Task: estimate the rev-vdW-DF2 result for a 4-layer stack of MoSe2 in AbA BaB AbA BaB stacking (sites lettered from the bottom, anions in capitals) (remark: not checked against measurements).
Answer: VBM energy with the top-side vacuum level set to zero -5.252 eV and CBM energy referenced to the top-surface vacuum level -4.321 eV

Task: estimate the LDA result for the NbOI2-type NbOCl2 monolayer (at +4% strain along the metal-oxygen chain axis with the other axis held, relaxed from a polar start) (remark: not checked against measurements).
Answer: VBM energy with the top-side vacuum level set to zero -6.034 eV and CBM energy referenced to the top-surface vacuum level -5.066 eV

Q: What does LDA give for a vdW stack of 5 MoS2 monolayers ordered AbA/BcB/AbA/BcB/AbA from the bottom up (stacking sequence read from the bottom up, capital letters denote anions) (remark: not checked against measurements)?
A: The VBM energy with the top-side vacuum level set to zero is -5.366 eV and the CBM energy referenced to the top-surface vacuum level is -4.553 eV.

Task: estimate the HSE06 on r2SCAN+rVV10 geometries result for a van der Waals stack of two oppositely oriented SnSe2 monolayers in the AbC AcB arrangement (stacking sequence read from the bottom up, capital letters denote anions) (remark: not checked against measurements).
Answer: valence band edge position EV relative to E_vac above the slab (at 0.29 of the path from Γ to M) -6.482 eV, layer 1 character of the valence-band maximum (bottom layer = 1) 57 %, layer 2 character of the valence-band maximum (bottom layer = 1) 43 %, CB edge position (M point) vs. top vacuum level -5.165 eV, layer 1 character of the conduction-band minimum (bottom layer = 1) 39 % and layer 2 character of the conduction-band minimum (bottom layer = 1) 61 %

Q: What does HSE06 on r2SCAN+rVV10 geometries give for an α-In2Se3-like In2S3 homobilayer in AbBcA BaCcB registry (bottom layer tetrahedral side down, top layer tetrahedral side up) (stacking sequence read from the bottom up, capital letters denote anions) (remark: not checked against measurements; a layer's own planes slip at some shifts, so it may keep its form only by symmetry)?
A: The valence band edge vs. the vacuum level above the top surface (at 0.39 of the way along Γ→K) is -5.995 eV, the layer 1 character of the valence-band maximum (bottom layer = 1) is 50 %, the layer 2 character of the valence-band maximum (bottom layer = 1) is 50 %, the conduction band edge at Γ with respect to the vacuum level above the slab is -4.064 eV, the layer 1 character of the conduction-band minimum (bottom layer = 1) is 53 % and the layer 2 character of the conduction-band minimum (bottom layer = 1) is 47 %.

Task: estimate the rev-vdW-DF2 with spin-orbit coupling result for the MoSe2/H-WSTe heterobilayer (AbA CbC stacking, Janus layer S–W–Te, all listed bottom to top) (sites labeled bottom to top, uppercase for anions and lowercase for cations, strained to the same lattice parameter) (remark: not checked against measurements).
Answer: E_VBM(Γ) − E_vac (top side) -3.880 eV, layer 1 character of the valence-band maximum (bottom layer = 1) 51 %, layer 2 character of the valence-band maximum (bottom layer = 1) 49 %, EC − E_vac,top at 0.56 of the Γ→K path -3.348 eV, layer 1 character of the conduction-band minimum (bottom layer = 1) 6 % and layer 2 character of the conduction-band minimum (bottom layer = 1) 94 %

Task: estimate the LDA result for a two-quintuple-layer α-In2Se3 slab with stacking sequence AcBbA-BcCaB and both tetrahedral sides adjoining the van der Waals gap (vertical pressure Pz = 1 GPa, site labels in bottom-up order, uppercase anions) (remark: not checked against measurements; a layer's own planes slip at some shifts, so it may keep its form only by symmetry).
Answer: VBM energy with the top-side vacuum level set to zero -6.500 eV and CBM energy referenced to the top-surface vacuum level -6.018 eV

Task: estimate the optB86b-vdW result for monolayer H-MoSTe (S-Mo-Te from bottom to top) on monolayer MoSe2 with AbA BaB stacking (sites labeled bottom to top, uppercase for anions and lowercase for cations, strained to the same lattice parameter) (remark: not checked against measurements).
Answer: VBM energy with the top-side vacuum level set to zero -3.912 eV and CBM energy referenced to the top-surface vacuum level -3.479 eV

Q: What does r2SCAN+rVV10 give for a 5-layer-thick WS2 film stacked AbA-CaC-AcA-CbC-BcB (stacking sequence read from the bottom up, capital letters denote anions) (remark: not checked against measurements)?
A: The E_VBM(Γ) − E_vac (top side) is -5.358 eV, the layer 1 character of the valence-band maximum (bottom layer = 1) is 5 %, the layer 2 character of the valence-band maximum (bottom layer = 1) is 19 %, the layer 3 character of the valence-band maximum (bottom layer = 1) is 34 %, the layer 4 character of the valence-band maximum (bottom layer = 1) is 34 % and the layer 5 character of the valence-band maximum (bottom layer = 1) is 9 %.

Q: What does LDA give for a parallel bilayer of Bi2Se3 on InSe in AbbA CaBcA stacking (sites labeled bottom to top, uppercase for anions and lowercase for cations, strained to the same lattice parameter) (remark: not checked against measurements)?
A: The VBM energy with the top-side vacuum level set to zero is -5.674 eV and the CBM energy referenced to the top-surface vacuum level is -5.075 eV.

Task: estimate the optB86b-vdW result for a 4-layer stack of BN in Ab Ba Ac Ca stacking (stacking sequence read from the bottom up, capital letters denote anions) (remark: not checked against measurements).
Answer: VBM energy with the top-side vacuum level set to zero -5.861 eV and CBM energy referenced to the top-surface vacuum level -1.683 eV

Task: estimate the rev-vdW-DF2 with spin-orbit coupling result for monolayer H-MoTe2 on a polar monolayer of α-In2Se3 (2×2 on √3×√3 cells, rotated by 30°, the polar layer strained to fit, the polar layer's dipole towards H-MoTe2, which lies on its fourfold side) (remark: not checked against measurements).
Answer: valence band maximum relative to the vacuum above (at K in the supercell's folded zone) -4.961 eV, layer 1 character of the valence-band maximum (bottom layer = 1) 0.00 %, layer 2 character of the valence-band maximum (bottom layer = 1) 100 %, vacuum-aligned CBM (top-surface vacuum, supercell Γ) -4.337 eV, layer 1 character of the conduction-band minimum (bottom layer = 1) 85 % and layer 2 character of the conduction-band minimum (bottom layer = 1) 15 %

Q: What does optB86b-vdW give for an antiparallel bilayer of ZrS2 on H-MoTe2 in AbA CbA stacking (sites labeled bottom to top, uppercase for anions and lowercase for cations, strained to the same lattice parameter) (remark: not checked against measurements; rough, as the gap is nearly or fully closed)?
A: The VBM energy with the top-side vacuum level set to zero is -5.589 eV and the CBM energy referenced to the top-surface vacuum level is -5.577 eV.

Q: What does optB86b-vdW give for a van der Waals stack of two oppositely oriented SnS2 monolayers in the AbC AcB arrangement (under +2% biaxial strain, stacking listed bottom to top, anions in uppercase) (remark: not checked against measurements)?
A: The VBM energy with the top-side vacuum level set to zero is -6.886 eV and the CBM energy referenced to the top-surface vacuum level is -5.566 eV.

Task: estimate the rev-vdW-DF2 with spin-orbit coupling result for an antiparallel bilayer of GaSe-type AlTe on InSe in AbbA CbbC stacking (sites labeled bottom to top, uppercase for anions and lowercase for cations, strained to the same lattice parameter) (remark: not checked against measurements).
Answer: valence band edge vs. the vacuum level above the top surface (at 0.15 of the way along Γ→K) -5.300 eV, layer 1 character of the valence-band maximum (bottom layer = 1) 31 %, layer 2 character of the valence-band maximum (bottom layer = 1) 69 %, conduction band edge at Γ with respect to the vacuum level above the slab -4.385 eV, layer 1 character of the conduction-band minimum (bottom layer = 1) 82 % and layer 2 character of the conduction-band minimum (bottom layer = 1) 18 %

Task: estimate the HSE06 on r2SCAN+rVV10 geometries result for a single-layer NbOI2 sheet with the NbOI2-type lattice (at -2% strain along the metal-oxygen chain axis with the other axis held, relaxed from a polar start) (remark: not checked against measurements; it has no polar well).
Answer: E_VBM(Γ) − E_vac (top side) -5.742 eV and conduction band edge at Γ with respect to the vacuum level above the slab -4.261 eV